Simulation summary

At the DD-r²SCAN level, zirconium replacing hafnium neighboring an oxygen vacancy in monoclinic HfO2 (O site, CN = 3 (Hf), d_avg = 2.08 Å, M = 0 μB (q = +2), 1 μB (q = +1)) shows a total mass-weighted distortion ΔQ (+2/+1) of 3.21 amu^½ Å and a peak atomic displacement for the +2/+1 charge-state pair of 0.21 Å.